Simulation summary

Task: estimate the r²SCAN result for Zr4FeAu (space group No. 124).
Answer: per-atom electron population of the occupied Zr(4d) states 3.1, zirconium 4d band centre (filled states only, Fermi level at zero) -1.51 eV, per-atom electron population of the occupied Fe(3d) states 6.9, iron 3d band centre (filled states only, Fermi level at zero) -1.93 eV, per-atom electron population of the occupied Au(5d) states 9.5 and gold 5d band centre (filled states only, Fermi level at zero) -5.57 eV